Within GGA-PBEsol, Ga replacing Ge in Ge<sub>3</sub>Si<sub>3</sub>N<sub>8</sub> (R3) (1 in 6) is found to have a computed widest band gap in the vicinity of the Fermi level of 2.959 eV and a computed gap between the highest occupied and lowest unoccupied levels of 0.000 eV.
Within HSE12, a neutral missing Al atom (3-fold site) in LuAl<sub>3</sub>C<sub>3</sub> (P6<sub>3</sub>/mmc) (56-atom cell) (remark: doubtful: a hybrid seldom loses a moment, so this one has probably kept a false state from its start) is found to have a computed widest band gap in the vicinity of the Fermi level of 0.882 eV, a computed gap between the highest occupied and lowest unoccupied levels of 0.000 eV, a cell spin magnetic moment of 0.000 Bohr magnetons and a largest on-site spin moment of 0.002 Bohr magnetons.
A neutral Ga vacancy (site 2 of 8) in Ga8P7As (P1) (32-atom cell) was studied in HSE (remark: doubtful: the moment doesn't fit the electron count, so bands are partly filled on this k-mesh), where its computed widest band gap in the vicinity of the Fermi level equals 1.319 eV, its computed gap between the highest occupied and lowest unoccupied levels equals 0.000 eV, its cell spin magnetic moment equals 2 Bohr magnetons and its largest on-site spin moment equals 0.398 Bohr magnetons.
A neutral missing Br atom (site 1 of 6) in RbAg<sub>3</sub>Br<sub>6</sub> (P1) (30-atom cell) was studied in HSE, where its computed widest band gap in the vicinity of the Fermi level equals 2.374 eV, its computed gap between the highest occupied and lowest unoccupied levels equals 0.377 eV, its cell spin magnetic moment equals 1 Bohr magnetons and its largest on-site spin moment equals 0.238 Bohr magnetons.